When intermetallic IrCoAl₂ (P4/mmm, No. 123) is calculated with r²SCAN (remark: doubtful), the net magnetic moment is 0.06 μB per atom.
We ran r²SCAN on the intermetallic Fe₂PdNi(100) surface (I4/mmm, No. 139) (3.6-Å-thick slab) and found that its net magnetic moment is 1.88 μB per atom.